Simulation summary

At the HSE06 ΔSCF on r2SCAN+rVV10 geometries level, a C atom (in C13H17HfO4; bonded to H, 2 C and Hf; C-C 1.48 to 1.54 Å, C-Hf 2.29 Å) of the adsorbed product of the step O-Hf(MeCp)2(OMe)* + O3 → O-Hf(MeCp)(OMe)(MeCpO3)* (earlier: Hf(MeCp)2Me(OMe) binds at O-H and loses Me as CH4) on α-cristobalite SiO2(101) with 4.9 single silanols per nm² (coverage 0.61 per nm²) (remark: its lab check passed, but had no case like this; the product may have lower forms) shows a core-level C 1s binding energy (from the vacuum level of the adsorbate-free surface, calibrated to one measured line) of 289.28 eV.